At the ωB97M-V//r2SCAN+rVV10 level, H2 adsorbed on a full inhibitor layer of acetic acid (bound by AcOH + OH* → C2H3O2* + H2O; 3.4 per nm²) on amorphous SiO2 with 4.1 OH per nm² (1.45 nm² cell) (remark: r2SCAN+rVV10 missed its lab check on layers' densities and losses; one patch of a glass that a learned potential made; the slab has a lower form) shows a molecular adsorption energy (negative if bound) of -0.12 eV.